First-principles data

We ran HSE06 on r2SCAN geometries on an O atom (bonded to 1 In, 1 Ga and 1 Zn at 1.83 to 2.05 Å) in amorphous InGaZnO4 of low density (4.75 g/cm³) (defect-free, quenched sample 1) (remark: such values missed their lab check; a learned potential made the glass) and found that its ¹⁷O quadrupole coupling C_Q (eQV_zz/h) is 4.68 MHz.